DFT results

[rev-vdW-DF2] Si(111), with one H on each top Si atom, band of the Mo-Cl stretch of Cl bonded to Mo (mixed with the skeletal bend at Mo bonded to Cl, two O and Si; one mode per cell) at the reacting site after the step Si-H* + MoO2Cl2 → Si-MoO2Cl* + HCl, 1.2 nm² cell (remark: not checked against measurements; the product may have lower forms): IR intensity per cell from the dynamic dipole normal to the surface = 14 km/mol